{"formula": "ordered Y4Ge2.5Sn0.5", "sg": "I-4", "case": "aluminum substituting for germanium (site 1 of 2), 10% Al doping", "xc": "DFT (PBEsol)", "DOS near E_F (about ±0.4 eV) [states/eV per atom]": 0.469}
{"formula": "trirutile ZnTa2O6", "case": "(001) face, film 9.2 angstroms in thickness", "xc": "AM05", "E_surf [J m-2]": 1.8}
{"formula": "Ti2Ru4PtAl3", "sg": "R3m", "case": "neutral Al-on-Ti antisite (next to 6 Al, 1 Pt and 7 Ru), 30-atom cell, from the pure elements", "xc": "DFT (PBEsol)", "ΔE_f [eV]": 0.4}
{"formula": "intermetallic Pd2Ag7", "sg": "P-31m", "case": "indium substituting for silver (next to 10 Ag and 2 Pd), site fraction 1/21", "xc": "AM05", "remark": "doubtful", "DOS near E_F (about ±0.4 eV) [states/eV per atom]": 0.390}